DFT results

| Formula | Symmetry | System | Functional | Shortest S-Ta distance [Å] | Shortest S-N distance [Å] | Distance of S from the nearest ideal N site (a vacated one) [Å] |
|---|---|---|---|---|---|---|
| TaN | P-62m | S trapped at a vacancy of N, S next to 5 Ta and 2 N | r²SCAN | 2.22 | 2.80 | 0.12 |